Simulation summary

Calculations on a surface Co atom (bonded to 9 Co, and to N of the adsorbate; 0.2 Å above the adsorbate-free surface's top heavy atom) beside the adsorbed product of the step aniline → NHPh* + H* (aniline dissociates at a bond to H) on bare Co(0001) (coverage 1.19 per nm²) with r²SCAN+rVV10 (remark: the product may have lower forms) yield a shortest Co–Co bond length of 2.43 angstrom, a largest bonded Co–Co distance of 2.52 angstrom and a Co–N bond length to the adsorbate of 2.01 angstrom.